[LAK on r²SCAN geometries] amorphous In-Zn-O with In:Zn = 2:1, In atom (neighbours O at 2.09, 2.14, 2.15, 2.25 and 2.33 Å; nearest metal Zn at 3.09 Å; 2.21 Å from the defect) at an O vacancy with one H 3.1 Å away (charge 0; as H on metal; the missing O was bonded to 3 In and 1 Zn; the metals nearest to the vacant site are In at 1.8 Å, In at 2.2 Å, In at 2.2 Å, In at 3.4 Å and In at 3.5 Å) (remark: a learned potential made the glass; the structure isn't a minimum in HSE06; this form is never the stable one in HSE06): local s spin magnetization inside the PAW sphere = 0.005 electrons, p-orbital spin population in the atom's PAW sphere = 0.004 electrons, local d spin magnetization in the PAW sphere = 0.005 electrons
[DFT-r2SCAN] amorphous Ga-Zn-O with Ga:Zn = 2:1, O atom (neighbours Ga at 1.80 Å (which has 3 O), Zn at 1.98 Å (5 O), Zn at 1.98 Å (5 O); 2.04 Å from the defect) at an O vacancy with one H 3.6 Å away (charge 0; as H on metal; the missing O was bonded to 2 Ga and 1 Zn; the metals nearest to the vacant site are Ga at 1.6 Å, Ga at 1.8 Å, Zn at 2.1 Å, Ga at 3.2 Å and Ga at 3.3 Å) (remark: a learned potential made the glass; this form is never the stable one in HSE06): local s spin magnetization inside the PAW sphere = 0.003 electrons, p-orbital spin population in the atom's PAW sphere = 0.070 electrons
[HSE06 on r²SCAN geometries] amorphous In-Ga-Zn oxide (In:Ga:Zn = 2:1:3), O atom (neighbours Zn at 1.89 Å (which has 4 O), Zn at 1.91 Å (4 O), In at 2.19 Å (6 O), Zn at 2.45 Å (5 O); 3.4 Å from the defect) at an O vacancy holding one H (charge 0; as H on metal; the missing O was bonded to 1 In and 2 Zn; nearest metals Zn at 1.9 Å, In at 2.2 Å, Zn at 2.2 Å, In at 2.8 Å and Zn at 3.1 Å) (remark: a learned potential made the glass; it may ionize in a larger cell; this form is never the stable one in HSE06): local s spin magnetization inside the PAW sphere = 0.004 electrons, p-orbital spin population in the atom's PAW sphere = 0.036 electrons
[DFT-r2SCAN] glassy InGaZnO4, Ga atom (neighbours O at 1.88, 1.92, 1.98, 2.03 and 2.04 Å; nearest metal Zn at 3.06 Å; 5.62 Å from the defect) at an O vacancy with one H 2.5 Å away (charge 0; as H on metal; the missing O was bonded to 2 In and 2 Zn; the metals nearest to the vacant site are In at 2.3 Å, Zn at 2.4 Å, Zn at 2.4 Å, In at 2.8 Å and Zn at 2.9 Å) (remark: a learned potential made the glass; it may ionize in a larger cell; this form is never the stable one in HSE06): local s spin magnetization inside the PAW sphere = 0.008 electrons, p-orbital spin population in the atom's PAW sphere = 0.003 electrons, local d spin magnetization in the PAW sphere = 0.001 electrons
[LAK on r²SCAN geometries] amorphous In-Zn-O with In:Zn = 5:1, O atom (neighbours In at 2.03 Å (which has 5 O), In at 2.08 Å (4 O), In at 2.16 Å (6 O); 3.38 Å from the defect) at an O vacancy holding one H (charge 0; as H on metal; the missing O was bonded to 3 In; nearest metals In at 2.1 Å, In at 2.1 Å, In at 2.2 Å, In at 3.1 Å and Zn at 3.5 Å) (remark: a learned potential made the glass; the structure isn't a minimum in HSE06; it may ionize in a larger cell; this form is never the stable one in HSE06): local s spin magnetization inside the PAW sphere = 0.007 electrons, p-orbital spin population in the atom's PAW sphere = 0.105 electrons
[HSE06 on r²SCAN geometries] amorphous In-Ga-Zn-O (In:Ga:Zn = 1:2:1), O atom (neighbours Zn at 1.91 Å (which has 4 O), Zn at 1.92 Å (4 O), Zn at 1.94 Å (3 O); 2.69 Å from the defect) at an O vacancy with one H 3.4 Å away (charge 0; as H on metal; the missing O was bonded to 1 In, 2 Ga and 1 Zn; the metals nearest to the vacant site are In at 1.8 Å, Zn at 2.0 Å, Ga at 2.5 Å, Ga at 3.2 Å and Ga at 3.3 Å) (remark: a learned potential made the glass; this form is never the stable one in HSE06): local s spin magnetization inside the PAW sphere = 0.006 electrons, p-orbital spin population in the atom's PAW sphere = 0.058 electrons
[LAK on r²SCAN geometries] amorphous In-Ga-Zn-O (In:Ga:Zn = 4:2:3), In atom (neighbours O at 2.07, 2.12, 2.19, 2.26 and 2.37 Å; H at 2.06 Å; nearest metal Ga at 3.16 Å; 2.06 Å from the defect) at an O vacancy with one H 2.8 Å away (charge 0; as H on metal; the missing O was bonded to 2 In and 1 Ga; the metals nearest to the vacant site are Ga at 1.8 Å, Ga at 2.3 Å, In at 2.4 Å, Zn at 2.5 Å and In at 2.9 Å) (remark: a learned potential made the glass; it may ionize in a larger cell; this form is never the stable one in HSE06): local s spin magnetization inside the PAW sphere = 0.004 electrons, p-orbital spin population in the atom's PAW sphere = 0.007 electrons, local d spin magnetization in the PAW sphere = 0.005 electrons
[LAK on r²SCAN geometries] amorphous In-Ga-Zn-O (In:Ga:Zn = 2:1:1), In atom (neighbours O at 2.08, 2.14, 2.23, 2.26 and 2.27 Å; nearest metal In at 3.06 Å; 2.57 Å from the defect) at an O vacancy with one H 2.3 Å away (charge 0; as H on metal; the missing O was bonded to 4 In; the metals nearest to the vacant site are In at 1.9 Å, In at 2.3 Å, In at 2.6 Å, In at 2.8 Å and In at 3.5 Å) (remark: a learned potential made the glass; this form is never the stable one in HSE06): local s spin magnetization inside the PAW sphere = 0.006 electrons, p-orbital spin population in the atom's PAW sphere = 0.005 electrons, local d spin magnetization in the PAW sphere = 0.003 electrons
[DFT-r2SCAN] amorphous Ga-Zn-O with Ga:Zn = 1:2, Ga atom (neighbours O at 1.82, 1.83 and 1.86 Å; nearest metal Zn at 2.98 Å; 1.74 Å from the defect) with the most spin in its sphere at an O vacancy (charge +1; the missing O was bonded to 3 Ga and 1 Zn; nearest metals Ga at 1.7 Å, Ga at 1.9 Å, Ga at 2.3 Å, Zn at 2.4 Å and Ga at 3.1 Å) (remark: a learned potential made the glass; this form is never the stable one in HSE06): local s spin magnetization inside the PAW sphere = 0.042 electrons, p-orbital spin population in the atom's PAW sphere = 0.077 electrons, local d spin magnetization in the PAW sphere = 0.013 electrons
[HSE06 on r²SCAN geometries] amorphous In-Ga-Zn-O (In:Ga:Zn = 1:1:2), Ga atom (neighbours O at 1.81, 1.83 and 1.83 Å; nearest metal Zn at 2.91 Å; 1.77 Å from the defect) with the most spin in its sphere at an O vacancy with one H 4.0 Å away (charge 0; as H on metal; the missing O was bonded to 2 In and 2 Zn; the metals nearest to the vacant site are Ga at 1.8 Å, In at 2.0 Å, Zn at 2.1 Å, Zn at 2.8 Å and Zn at 3.3 Å) (remark: a learned potential made the glass; this form is never the stable one in HSE06): local s spin magnetization inside the PAW sphere = 0.045 electrons, p-orbital spin population in the atom's PAW sphere = 0.075 electrons, local d spin magnetization in the PAW sphere = 0.018 electrons
[DFT-r2SCAN] amorphous Ga-Zn-O with Ga:Zn = 1:5, Zn atom (neighbours O at 1.82, 1.87 and 2.02 Å; nearest metal Ga at 2.86 Å; 2.08 Å from the defect) at an O vacancy with one H 2.4 Å away (charge 0; as H on metal; the missing O was bonded to 1 Ga and 3 Zn; the metals nearest to the vacant site are Ga at 1.7 Å, Zn at 2.1 Å, Zn at 2.1 Å, Zn at 2.5 Å and Ga at 3.2 Å) (remark: a learned potential made the glass; this form is never the stable one in HSE06): local s spin magnetization inside the PAW sphere = -0.002 electrons, p-orbital spin population in the atom's PAW sphere = 0.009 electrons, local d spin magnetization in the PAW sphere = 0.014 electrons
[HSE06 on r²SCAN geometries] amorphous Ga-Zn oxide (Ga:Zn = 1:1), Ga atom (neighbours O at 1.86, 1.91 and 1.96 Å; H at 2.02 Å; nearest metal Zn at 2.75 Å; 1.68 Å from the defect) with the most spin in its sphere at an O vacancy holding one H (charge 0; as H on metal; the missing O was bonded to 2 Ga and 2 Zn; nearest metals Ga at 1.7 Å, Ga at 1.9 Å, Zn at 2.2 Å, Zn at 2.4 Å and Zn at 3.5 Å) (remark: a learned potential made the glass; this form is never the stable one in HSE06): local s spin magnetization inside the PAW sphere = 0.115 electrons, p-orbital spin population in the atom's PAW sphere = 0.098 electrons, local d spin magnetization in the PAW sphere = 0.013 electrons
[LAK on r²SCAN geometries] amorphous In-Ga-Zn oxide (In:Ga:Zn = 2:1:2), In atom (neighbours O at 2.05, 2.08, 2.18 and 2.24 Å; H at 2.23 Å; nearest metal In at 3.13 Å; 1.89 Å from the defect) at an O vacancy with one H 3.6 Å away (charge 0; as H on metal; the missing O was bonded to 1 In, 1 Ga and 1 Zn; the metals nearest to the vacant site are In at 1.9 Å, In at 2.0 Å, In at 2.1 Å, In at 3.3 Å and In at 3.8 Å) (remark: a learned potential made the glass; this form is never the stable one in HSE06): local s spin magnetization inside the PAW sphere = 0.024 electrons, p-orbital spin population in the atom's PAW sphere = 0.045 electrons, local d spin magnetization in the PAW sphere = 0.018 electrons
[HSE06 on r²SCAN geometries] amorphous In-Ga-Zn oxide (In:Ga:Zn = 1:4:1), In atom (neighbours O at 2.06, 2.12 and 2.28 Å; nearest metal Ga at 2.80 Å; 1.72 Å from the defect) at an O vacancy with one H 3.0 Å away (charge 0; as a hydroxyl; the missing O was bonded to 1 In and 2 Ga; the metals nearest to the vacant site are Ga at 1.4 Å, In at 1.7 Å, Ga at 1.7 Å, Ga at 3.3 Å and Ga at 3.4 Å) (remark: a learned potential made the glass; it may ionize in a larger cell): local s spin magnetization inside the PAW sphere = 0.138 electrons, p-orbital spin population in the atom's PAW sphere = 0.038 electrons, local d spin magnetization in the PAW sphere = 0.001 electrons
[HSE06 on r²SCAN geometries] amorphous In-Ga-Zn-O (In:Ga:Zn = 5:1:3), In atom (neighbours O at 2.07, 2.09, 2.11, 2.20 and 2.23 Å; nearest metal In at 3.21 Å; 5.32 Å from the defect) at an O vacancy holding one H (charge 0; as H on metal; the missing O was bonded to 2 In and 2 Zn; nearest metals Zn at 2.0 Å, In at 2.1 Å, In at 2.1 Å, Zn at 3.2 Å and Zn at 3.5 Å) (remark: a learned potential made the glass; it may ionize in a larger cell; this form is never the stable one in HSE06): local s spin magnetization inside the PAW sphere = 0.003 electrons, p-orbital spin population in the atom's PAW sphere = 0.001 electrons, local d spin magnetization in the PAW sphere = 0.001 electrons
[HSE06 on r²SCAN geometries] amorphous In-Ga-Zn-O (In:Ga:Zn = 5:1:6), In atom (neighbours O at 2.06, 2.08, 2.11 and 2.26 Å; nearest metal In at 2.97 Å; 1.98 Å from the defect) at an O vacancy holding one H (charge 0; as H on metal; the missing O was bonded to 2 In and 2 Zn; nearest metals Zn at 1.9 Å, In at 2.0 Å, In at 2.0 Å, Zn at 2.3 Å and Zn at 3.1 Å) (remark: a learned potential made the glass; it may ionize in a larger cell; this form is never the stable one in HSE06): local s spin magnetization inside the PAW sphere = 0.011 electrons, p-orbital spin population in the atom's PAW sphere = 0.010 electrons, local d spin magnetization in the PAW sphere = 0.005 electrons
[HSE06 on r²SCAN geometries] amorphous In-Ga-Zn oxide (In:Ga:Zn = 3:2:1), In atom (neighbours O at 2.06, 2.17, 2.19, 2.26, 2.28 and 2.34 Å; nearest metal Zn at 3.19 Å; 4.65 Å from the defect) at an O vacancy with one H 3.3 Å away (charge 0; as H on metal; the missing O was bonded to 1 Ga and 3 Zn; the metals nearest to the vacant site are Ga at 1.7 Å, In at 1.9 Å, Zn at 2.2 Å, Ga at 3.3 Å and In at 3.8 Å) (remark: a learned potential made the glass; this form is never the stable one in HSE06): local s spin magnetization inside the PAW sphere = 0.002 electrons, p-orbital spin population in the atom's PAW sphere = 0.002 electrons, local d spin magnetization in the PAW sphere = 0.001 electrons
[HSE06 on r²SCAN geometries] amorphous In-Zn-O with In:Zn = 1:3, Zn atom (neighbours O at 1.93, 1.94 and 2.00 Å; H at 1.61 Å; nearest metal Zn at 2.51 Å; 1.61 Å from the defect) at an O vacancy holding one H (charge 0; as H on metal; the missing O was bonded to 1 In and 3 Zn; nearest metals Zn at 1.6 Å, In at 2.1 Å, Zn at 2.1 Å, Zn at 2.1 Å and Zn at 3.1 Å) (remark: a learned potential made the glass; it may ionize in a larger cell; this form is never the stable one in HSE06): local s spin magnetization inside the PAW sphere = 0.004 electrons, p-orbital spin population in the atom's PAW sphere = 0.007 electrons, local d spin magnetization in the PAW sphere = 0.009 electrons
[HSE06 on r²SCAN geometries] amorphous In-Ga-Zn-O (In:Ga:Zn = 1:3:2), In atom (neighbours O at 2.07, 2.09, 2.12, 2.13 and 2.16 Å; nearest metal In at 3.16 Å; 5.01 Å from the defect) at an O vacancy holding one H (charge 0; as H on metal; the missing O was bonded to 2 Ga and 1 Zn; nearest metals Ga at 2.0 Å, Zn at 2.0 Å, Ga at 2.1 Å, Ga at 3.4 Å and Zn at 3.9 Å) (remark: a learned potential made the glass; this form is never the stable one in HSE06): local s spin magnetization inside the PAW sphere = 0.006 electrons, p-orbital spin population in the atom's PAW sphere = 0.004 electrons, local d spin magnetization in the PAW sphere = 0.001 electrons
[LAK on r²SCAN geometries] amorphous In-Ga-Zn-O (In:Ga:Zn = 10:1:1), In atom (neighbours O at 2.10, 2.11, 2.13, 2.14 and 2.26 Å; nearest metal In at 3.15 Å; 4.48 Å from the defect) at an O vacancy (charge +1; the missing O was bonded to 2 In and 1 Ga; nearest metals In at 1.8 Å, In at 2.2 Å, Ga at 2.8 Å, In at 3.2 Å and In at 3.5 Å) (remark: a learned potential made the glass; it may ionize in a larger cell; this form is never the stable one in HSE06): local s spin magnetization inside the PAW sphere = 0.002 electrons, p-orbital spin population in the atom's PAW sphere = 0.002 electrons, local d spin magnetization in the PAW sphere = 0.001 electrons
[HSE06 on r²SCAN geometries] glassy In2O3, In atom (neighbours O at 2.12, 2.14, 2.18, 2.21, 2.22 and 2.29 Å; nearest metal In at 3.00 Å; 4.63 Å from the defect) at an O vacancy with one H 3.3 Å away (charge 0; as H on metal; the missing O was bonded to 3 In; the metals nearest to the vacant site are In at 1.6 Å, In at 2.1 Å, In at 2.4 Å, In at 3.1 Å and In at 3.8 Å) (remark: a learned potential made the glass; this form is never the stable one in HSE06): local s spin magnetization inside the PAW sphere = 0.003 electrons, p-orbital spin population in the atom's PAW sphere = 0.003 electrons, local d spin magnetization in the PAW sphere = 0.002 electrons
[LAK on r²SCAN geometries] amorphous In-Ga-Zn-O (In:Ga:Zn = 2:3:1), In atom (neighbours O at 2.11, 2.13, 2.14, 2.18 and 2.23 Å; nearest metal Ga at 2.95 Å; 4.95 Å from the defect) at an O vacancy with one H 2.3 Å away (charge 0; as H on metal; the missing O was bonded to 2 Ga and 1 Zn; the metals nearest to the vacant site are Ga at 1.6 Å, Zn at 2.6 Å, Ga at 2.9 Å, Zn at 3.4 Å and Ga at 3.4 Å) (remark: a learned potential made the glass; this form is never the stable one in HSE06): local s spin magnetization inside the PAW sphere = 0.009 electrons, p-orbital spin population in the atom's PAW sphere = 0.004 electrons, local d spin magnetization in the PAW sphere = 0.001 electrons
[LAK on r²SCAN geometries] glassy Ga2O3, Ga atom (neighbours O at 1.80, 1.82, 1.83 and 1.85 Å; nearest metal Ga at 3.00 Å; 4.55 Å from the defect) at an O vacancy holding one H (charge 0; as H on metal; the missing O was bonded to 3 Ga; nearest metals Ga at 1.6 Å, Ga at 1.8 Å, Ga at 2.3 Å, Ga at 3.3 Å and Ga at 3.7 Å) (remark: a learned potential made the glass; this form is never the stable one in HSE06): local s spin magnetization inside the PAW sphere = 0.005 electrons, p-orbital spin population in the atom's PAW sphere = 0.005 electrons, local d spin magnetization in the PAW sphere = 0.002 electrons
[LAK on r²SCAN geometries] amorphous In-Ga-O with In:Ga = 2:1, O atom (neighbours Ga at 1.83 Å (which has 3 O), Ga at 1.95 Å (5 O), In at 2.23 Å (6 O); 2.86 Å from the defect) at an O vacancy (charge +1; the missing O was bonded to 2 In and 1 Ga; nearest metals Ga at 1.8 Å, In at 2.1 Å, In at 2.3 Å, In at 3.2 Å and Ga at 3.3 Å) (remark: a learned potential made the glass; the structure isn't a minimum in HSE06; it may ionize in a larger cell; this form is never the stable one in HSE06): local s spin magnetization inside the PAW sphere = 0.007 electrons, p-orbital spin population in the atom's PAW sphere = 0.058 electrons
[HSE06 on r²SCAN geometries] amorphous In-Ga-Zn-O (In:Ga:Zn = 1:1:4), H atom (neighbours Zn at 1.60 Å (which has 3 O), Zn at 1.89 Å (4 O); nearest O at 2.78 and 2.78 Å) at an O vacancy holding one H (charge 0; as H on metal; the missing O was bonded to 1 Ga and 2 Zn; nearest metals Zn at 1.7 Å, Ga at 1.8 Å, Zn at 2.1 Å, Zn at 3.1 Å and Zn at 3.2 Å) (remark: a learned potential made the glass; it may ionize in a larger cell; this form is never the stable one in HSE06): local s spin magnetization inside the PAW sphere = 0.035 electrons
[DFT-r2SCAN] amorphous In-Ga-O with In:Ga = 1:2, Ga atom (neighbours O at 1.81, 1.86 and 1.88 Å; H at 1.58 Å; nearest metal Ga at 2.90 Å; 1.58 Å from the defect) at an O vacancy holding one H (charge 0; as H on metal; the missing O was bonded to 1 In and 2 Ga; nearest metals Ga at 1.7 Å, In at 2.1 Å, Ga at 2.4 Å, In at 3.0 Å and Ga at 3.6 Å) (remark: a learned potential made the glass; it may ionize in a larger cell; this form is never the stable one in HSE06): local s spin magnetization inside the PAW sphere = 0.006 electrons, p-orbital spin population in the atom's PAW sphere = 0.014 electrons, local d spin magnetization in the PAW sphere = 0.003 electrons
[DFT-r2SCAN] amorphous In-Ga oxide (In:Ga = 1:1), O atom (neighbours In at 2.04 Å (which has 3 O), In at 2.07 Å (5 O), In at 2.10 Å (6 O); 2.98 Å from the defect) at an O vacancy with one H 3.2 Å away (charge 0; as H on metal; the missing O was bonded to 1 In and 2 Ga; the metals nearest to the vacant site are In at 1.6 Å, Ga at 2.0 Å, Ga at 2.7 Å, Ga at 3.5 Å and In at 3.7 Å) (remark: a learned potential made the glass; this form is never the stable one in HSE06): local s spin magnetization inside the PAW sphere = 0.004 electrons, p-orbital spin population in the atom's PAW sphere = 0.063 electrons